{"compound": "triclinic MgIn2SeS3", "space_group": "P1", "system": "uniaxial strain ε = +3.6% along [100]", "method": "SevenNet-0 (machine-learned potential)", "E(ε) − E(0) [meV/atom]": 2.488, "longitudinal stress in uniaxial tension (+) or compression (−) [GPa]": 0.844}
{"compound": "CoSb2-type iridium dinitride", "system": "uniaxial strain ε = -2.4% along [010]", "method": "DFT-r2SCAN", "E(ε) − E(0) [meV/atom]": 14.62, "longitudinal stress in uniaxial tension (+) or compression (−) [GPa]": -21.86}
{"compound": "monoclinic InSbS3", "space_group": "C2/m", "system": "under biaxial strain of +1% in the (100) plane", "method": "DFT (LDA)", "E(ε) − E(0) [meV/atom]": 1.526, "average in-plane stress (tensile positive) [GPa]": 1.040}
{"compound": "tetragonal InAl2NP2", "space_group": "I-4m2", "system": "uniaxial strain ε = -3% along [001]", "method": "MACE-MPA-0 (machine-learned potential)", "E(ε) − E(0) [meV/atom]": 3.385, "longitudinal stress in uniaxial tension (+) or compression (−) [GPa]": -2.018}
{"compound": "orthorhombic ordered Mg0.8Zn0.2O", "space_group": "Immm", "system": "-3% equibiaxial strain in (010), other strain components zero", "method": "DFT (LDA)", "E(ε) − E(0) [meV/atom]": 23.28, "average in-plane stress (tensile positive) [GPa]": -14.76}
{"compound": "trigonal ordered Ga0.75Al0.25N", "space_group": "P3m1", "system": "under biaxial strain of +1.2% in the (0001) plane", "method": "DFT-PBEsol", "E(ε) − E(0) [meV/atom]": 4.140, "average in-plane stress (tensile positive) [GPa]": 4.985}
{"compound": "orthorhombic CaO2 (calcium dioxide)", "space_group": "Immm", "system": "under biaxial strain of -1.5% in the (100) plane", "method": "DFT (LDA)", "E(ε) − E(0) [meV/atom]": 3.123, "average in-plane stress (tensile positive) [GPa]": -2.852}
{"compound": "rhombohedral InGaNAs", "space_group": "R3m", "system": "under biaxial strain of -2% in the (0001) plane", "method": "r²SCAN+D4", "remark": "doubtful", "E(ε) − E(0) [meV/atom]": 8.788}